Simulation summary

[LAK] Ta3W3Mo (space group Cm), neutral Ta vacancy (V_Ta) (site 3 of 3), 28-site supercell, all Δμ = 0 relative to the elemental phases (remark: doubtful: it includes the strain energy of another functional's geometry): formation energy = 3.54 eV
[PBEsol] Hf2CoNiSi2 (space group R3m), neutral Co vacancy (V_Co), 24-site supercell, all Δμ = 0 relative to the elemental phases: formation energy = 0.49 eV
[MACE-MPA-0 (machine-learned potential)] RuCo3CuAl3 (space group P4mm), neutral antisite Ru on the Al sublattice (Ru_Al) (next to 8 Al, 4 Co, 1 Cu and 1 Ru), 32-site supercell, all Δμ = 0 relative to the elemental phases: formation energy = 0.68 eV
[HSE06] Hg3Zn5S4Se4 (space group Pm), neutral antisite Hg on the Zn sublattice (Hg_Zn) (site 4 of 5), 32-site supercell, all Δμ = 0 relative to the elemental phases (remark: doubtful: it includes the strain energy of another functional's geometry): formation energy = 1.35 eV
[LDA] AuCu5Sn4 (space group P1), neutral native Cu interstitial (Cu_i), 30-site supercell, all Δμ = 0 relative to the elemental phases (remark: doubtful: it includes the strain energy of another functional's geometry): formation energy = -0.52 eV
[r2SCAN] TiAlNb2C4 (space group P-1), neutral C vacancy (next to 1 Al, 3 Nb and 2 Ti), 32-atom cell, from the pure elements: formation energy = 0.55 eV
[r2SCAN+D4] Fr2CuF5 (space group P4/mmm), neutral F vacancy (V_F) (5-fold site), 32-site supercell, all Δμ = 0 relative to the elemental phases (remark: doubtful: it includes the strain energy of another functional's geometry): formation energy = 1.56 eV
[MACE-MPA-0 (machine-learned potential)] YSc5AlN7 (space group Cm), neutral Sc vacancy (V_Sc) (site 3 of 5), 42-site supercell, all Δμ = 0 relative to the elemental phases: formation energy = 7.52 eV
[PET-OMAD-S (machine-learned potential)] ScTiCu4Al2 (space group P4/mmm), neutral Cu-on-Al antisite (8-fold site), 32-atom cell, from the pure elements: formation energy = 0.91 eV
[r2SCAN] Ga7P6As (space group R3m), neutral antisite Ga on the P sublattice (Ga_P) (site 1 of 6), 42-site supercell, all Δμ = 0 relative to the elemental phases: formation energy = 2.83 eV
[LDA] ordered In0.5Ga0.5Se (space group P-6m2), neutral antisite In on the Se sublattice (In_Se) (site 1 of 4), 48-site supercell, all Δμ = 0 relative to the elemental phases (remark: doubtful: it includes the strain energy of another functional's geometry): formation energy = 2.49 eV
[PBEsol] TiPdZn2 (space group F-43m), neutral Zn vacancy (V_Zn) (next to 4 Pd and 4 Zn), 32-site supercell, all Δμ = 0 relative to the elemental phases: formation energy = 2.19 eV
[PBEsol+D3(BJ)] GaBAs2 (space group Fmm2), neutral Cu interstitial (Cu_i), 32-site supercell, all Δμ = 0 relative to the elemental phases (remark: doubtful: it includes the strain energy of another functional's geometry): formation energy = 2.10 eV
[rVV10] ordered ZnSe0.75Te0.25 (space group Pmm2), neutral H interstitial (H_i), 32-site supercell, all Δμ = 0 relative to the elemental phases: formation energy = 1.82 eV
[r2SCAN+D3(BJ)] In3GaP2Sb2 (space group R3m), neutral antisite Ga on the In sublattice (Ga_In) (next to 4 P), 32-site supercell, all Δμ = 0 relative to the elemental phases: formation energy = 0.14 eV
[r2SCAN+D3(BJ)] LiCa4B3N6 (space group Im-3m), neutral H interstitial (H_i), 28-site supercell, all Δμ = 0 relative to the elemental phases (remark: doubtful: it includes the strain energy of another functional's geometry): formation energy = 1.82 eV
[r2SCAN+D3(BJ)-ATM] NaLaTi2O6 (space group Pmn21), neutral Li interstitial (Li_i), 40-site supercell, all Δμ = 0 relative to the elemental phases (remark: doubtful: it includes the strain energy of another functional's geometry): formation energy = -0.15 eV
[r2SCAN+rVV10] LaAlGeO5 (space group C2/c), neutral La vacancy, 32-atom cell, from the pure elements: formation energy = 13.68 eV
[r2SCAN+SOC] Ca2MgPd4Sb3 (space group P-4m2), neutral antisite Ca on the Sb sublattice (Ca_Sb) (5-fold site), 30-site supercell, all Δμ = 0 relative to the elemental phases (remark: doubtful: it includes the strain energy of another functional's geometry): formation energy = 1.18 eV
[r2SCAN] MgB (space group R-3m), neutral B vacancy, 52-atom cell, B-rich: formation energy = 2.27 eV
[WC] Zr3RuRh2 (space group P4/mmm), neutral Zr vacancy (V_Zr) (next to 8 Rh), 24-site supercell, all Δμ = 0 relative to the elemental phases (remark: doubtful: it includes the strain energy of another functional's geometry): formation energy = 2.88 eV
[MACE-MPA-0 (machine-learned potential)] CsKS (space group P4/nmm), neutral Cs vacancy (V_Cs), 24-site supercell, all Δμ = 0 relative to the elemental phases: formation energy = 1.44 eV
[r2SCAN] NiCu6Zn (space group P4/mmm), neutral H interstitial (H_i), 32-site supercell, all Δμ = 0 relative to the elemental phases: formation energy = 0.32 eV
[PBEsol] MgRh2Pt (space group P4/mmm), neutral Rh vacancy (V_Rh), 32-site supercell, all Δμ = 0 relative to the elemental phases: formation energy = 1.53 eV